Simulation summary

Crystal	Symmetry	System	measured	Functional	Result
SrRuO3	I4/mcm	-1.2% uniaxial strain along [100]	unstrained SrRuO3 (orthorhombic perovskite, Pnma): density 6518 kg/m³, or 6.518 g/cm³	DFT-r2SCAN	lattice constant c 8.016 Å; density 6.480 g/cm³; mean distance to the nearest neighbour 2.098 Å; shortest distance from Ru to its first shell of neighbours 1.977 Å; longest distance from Ru to its first shell of neighbours 2.004 Å; mean transverse strain 0.365 %
CrMoN₂	P6₃/mmc, no. 194	(0001)-plane biaxial strain: +2.4%	-	CHGNet 0.3.0 (machine-learned potential)	energy relative to the unstrained cell 13.65 meV/atom; mean in-plane stress, positive in tension 8.063 GPa